Q: What does r²SCAN give for LaMgIr$_{4}$ (F$\bar{4}$3m, cubic) (remark: elastically unstable)?
A: The density ρ is 14.4 g/cm³.

Q: What does r2SCAN + spin-orbit coupling give for LaAg$_{3}$F$_{12}$ (R$\bar{3}$c, rhombohedral)?
A: The SOC-induced valence-band spin splitting is 0.00 meV, the valence-band spin-splitting constant is 0.00 eV Å, the conduction-band spin splitting is 0.00 meV and the spin-splitting strength α in the conduction band is 0.00 eV Å.

Q: What does r²SCAN give for HfPt7Si2 (I4/mmm)?
A: The reflectivity at 450 nm is 56 %, the reflectivity at 550 nm is 56 %, the reflectivity at 633 nm is 54 % and the reflectivity at 650 nm is 53 %.

Q: What does HSE06 give for Tl$_{2}$PuSbSe$_{4}$ (P2/m, monoclinic)?
A: The computed smallest direct band-gap energy E$_{g}$,dir is 1.10 eV.